Computed values

RPBE-D3(0) on r2SCAN+rVV10 geometries predicts that one O atom on free-standing monolayer h-BN with a single B vacancy whose 3 rim atoms are replaced by O (remark: r2SCAN+rVV10 missed the one such barrier measured; bonds of the sheet break open; changing places with one of the sheet's atoms may be far easier; partly strain, at r2SCAN+rVV10's lattice constant) has an energy barrier from its landing spot through the sheet to the opposite side of 1.01 eV, a transition-state energy for permeation relative to the free atom of -0.75 eV, a transition-state energy for passing through the sheet, relative to ½ O₂ of 2.13 eV and an energy at the transition state for passing through, with respect to adsorption on the pristine sheet of 0.85 eV.

HSE06+rVV10 on r2SCAN+rVV10 geometries predicts that one Sc atom on free-standing graphene with a six-atom hole (one ring) whose 6 rim atoms each carry one F (remark: not checked against measurements; a trap on the path costs more to leave; leaving the opening costs more) has a trans-sheet penetration energy barrier measured from the as-landed position of 0.38 eV.

r2SCAN+rVV10 gives a single sulfur atom on an unsupported h-BN monolayer missing one boron atom (remark: r2SCAN+rVV10 missed the one such barrier measured; only between two bound sites, not for getting free; leaving the opening costs more) an energy barrier from its landing spot through the sheet to the opposite side of 2.68 eV.

r2SCAN+rVV10 on rev-vdW-DF2 geometries predicts that single Hf atom on freestanding monolayer 1H-TaS₂ with an O_S substitutional defect in the upper face (remark: not checked against measurements; noisy, as this method makes the sheet falsely magnetic) has a permeation barrier through the sheet from the upper side, relative to the adsorption site where the atom lands of 3.35 eV and an activation energy for passing through the sheet from below, starting from the landing site of 2.89 eV.